Simulation summary

[CCSD(T)//ωB97X-D3(BJ)] reaction GeCl3Br(g) + e⁻ → GeCl2Br⁻(g) + Cl(g) (remark: not checked against measurements): E_th (thermochemical, 0 K) = -0.07 eV